* Rb2TlNO4 (Imm2): r²SCAN (remark: without LO-TO splitting) highest zone-center phonon frequency 901 cm⁻¹
* Rb2SF4Br2 (I4/mmm): SevenNet-l3i5 (machine-learned potential) (remark: without LO-TO splitting) highest zone-center phonon frequency 479 cm⁻¹